DFT results

r2SCAN+rVV10 run on Li3VSe4 [P-43m] finished: max. principal κL (300 K, BTE, r2SCAN) = 1.00 W/(m K)
r²SCAN run on Ti2SnO6 [P-31m], gap: HSE06, wavelength: 589, thickness: 500 finished: calculated Kane energy parameter of the lowest vertical band-to-band transition = 0.02 eV